r2SCAN+rVV10 run on Ge₄SeS₃ (No. 2), Ge-site Nb (NbGe), ordered-alloy cell, site 2i, S coordination number 3, mean interatomic distance to these S atoms 2.44 Å finished: d_NN(Nb–S) at q = +2 = 2.48 Å, displacement of Nb from the lattice site in charge state +2 = 0.45 Å, d_NN(Nb–S) at q = +1 = 2.50 Å, displacement of Nb from the lattice site in charge state +1 = 0.54 Å, d_NN(Nb–S) at q = 0 = 2.53 Å, displacement of Nb from the lattice site in charge state 0 = 0.78 Å